DFT results

Within r²SCAN, NaCaMnO4 [No. 43] is found to have a heat of formation of -2.28 eV/atom.
GeCl2F2 [No. 215] was studied in r2SCAN+D4, where its V/N equals 26.4 Å³/atom.
Within r²SCAN, Cu2Hg2S3 [No. 5] is found to have a heat of formation of -0.20 eV/atom.
BaCaTh2O6 [No. 26] was studied in r2SCANh, where its heat of formation equals -3.62 eV/atom.
WTc2C3 [No. 189] was studied in r²SCAN, where its net magnetic moment μ equals 0.00 μ_B/atom.
Within r²SCAN, high-temperature CuCN is found to have a ρ_calc of 3.05 g cm⁻³, a signed distance to the hull of all other phases (positive above) of 361 meV per atom and a cohesive energy per atom of 5.08 eV/atom. As measured, CuCN (phase not stated) has a density of 2.9 g/cm³ (298 K).
orthorhombic MnNiGe [Pnma] was studied in r2SCAN+rVV10, where its ρ_calc equals 7.94 g cm⁻³, its cohesive energy per atom equals 4.48 eV/atom and its density of states at the Fermi level equals 0.42 per eV per atom.
TaMn [No. 166] was studied in r²SCAN, where its heat of formation equals -0.07 eV/atom.